collision theory for hard spheres 5 Å across predicts that the gas-phase oxidative addition Ru(chd)(CO)2 + SiH2Cl2 → RuH(SiHCl2)(chd)(CO)2 (chd: 1,3-cyclohexadiene) (remark: not checked against measurements; no saddle was found, and the real rate may be far lower; may be far slower at low pressure) has a log10 of an upper bound on the rate constant in cm³ molecule⁻¹ s⁻¹ (100 °C, high-pressure limit) of -9.6, a log10 of an upper bound on the rate constant in cm³ molecule⁻¹ s⁻¹ (200 °C, high-pressure limit) of -9.5, a log10 of an upper bound on the rate constant in cm³ molecule⁻¹ s⁻¹ (300 °C, high-pressure limit) of -9.5 and a log10 of an upper bound on the rate constant in cm³ molecule⁻¹ s⁻¹ (400 °C, high-pressure limit) of -9.5.
collision theory for hard spheres 5 Å across gives the gas-phase ligand exchange TaBr5 + Zn(C2H5)2 → Ta(C2H5)Br4 + Zn(C2H5)Br (remark: not checked against measurements; no saddle was found, and the real rate may be far lower) a log10 of an upper bound on the rate constant in cm³ molecule⁻¹ s⁻¹ (100 °C, high-pressure limit) of -9.7, a log10 of an upper bound on the rate constant in cm³ molecule⁻¹ s⁻¹ (200 °C, high-pressure limit) of -9.6, a log10 of an upper bound on the rate constant in cm³ molecule⁻¹ s⁻¹ (300 °C, high-pressure limit) of -9.6 and a log10 of an upper bound on the rate constant in cm³ molecule⁻¹ s⁻¹ (400 °C, high-pressure limit) of -9.5.